Crystal, Symmetry, System, Method, Remark, Smallest-magnitude principal value of the ¹⁴N hyperfine tensor [MHz], Principal component of A(¹⁴N) with the second-largest magnitude [MHz], Principal ¹⁴N hyperfine coupling constant of largest magnitude [MHz], Core spin-polarisation contribution to the ¹⁴N Fermi contact term [MHz]
beta-Si₃N₄, #176, "vanadium incorporated on the Si sublattice, charge 0, spin 1/2, about Cs symmetry, nucleus: N with 2 Si at 1.72 Å and 1 V at 1.87 Å, 1.87 Å from the atom with the most spin", HSE06, -, -0.42, -5.74, -6.03, -0.92
alpha-GaN, -, "B incorporated on the Ga sublattice next to Be incorporated on the Ga sublattice (B_Ga–Be_Ga), charge 0, spin 1/2, about Cs symmetry, nucleus: N with 1 B at 1.67 Å and 3 Ga at 1.98 to 2.00 Å, 2.51 Å from the atom with the most spin", HSE06, -, 12.5, 12.7, 26.3, -4.36
wurtzite AlN, #186, "Hf incorporated on the Al sublattice next to Li incorporated on the Al sublattice (Hf_Al–Li_Al), charge +1, spin 1, about Cs symmetry, nucleus: N with 2 Al at 1.85 Å, 1 Li at 1.98 Å and 1 Hf at 1.99 Å, 3.22 Å from the atom with the most spin", HSE06, -, 1.37, 2.19, 5.59, -1.55
h-BN, #194, "N on the B site (N_B), at the measured lattice, charge -1, spin 1/2, about Cs symmetry, nucleus: N with 1 N at 1.42 Å and 2 B at 1.43 to 1.47 Å, 1.42 Å from the atom with the most spin, mean of 2 alike", HSE06, "a lower, rearranged state exists", -2.49, -5.46, -6.28, -0.09